Cu (No. 225), Co solute atom at the (111) surface, Co substituting for a surface-layer Cu atom at the foot of the close-packed B-type step (triangular microfacet) on unreconstructed vicinal (332), terrace width 11.7 Å, one Co per 7.6 Å of step
functional: GGA-PBEsol
local magnetic moment on Co: 1.1 Bohr magnetons

TiSi (No. 62), cobalt diffusing by the vacancy mechanism, replacing titanium, paired with a titanium vacancy, with b < c < a
functional: PBEsol on r2SCAN geometries
local magnetic moment on Co in the transition state: 0 Bohr magnetons